DFT results

Compound & Case & Theory & d_min(Ni-Al) at the Ni solute [Å] & d_min(Ni-Ru) at the Ni solute [Å] & Bader charge of solute Ni [e] & Volume of the Voronoi polyhedron around the Ni solute [Å3] \\
\hline
Ni substituting for Ru at the Σ5 (210)[001] symmetric tilt grain boundary in RuAl with the CsCl structure & most stable site, one solute atom per 1.19 nm² & r2SCAN & 2.43 & 2.77 & -1.34 & 12.9 \\